Q: What does PBEsol+DMFT give for TiMn2Ga in No. 225?
A: The highest long-lived on-site d-electron moment in the paramagnetic (PM) phase is 2.014 μ_B and the maximum short-time (τ = 0) d-shell moment is 2.732 μ_B.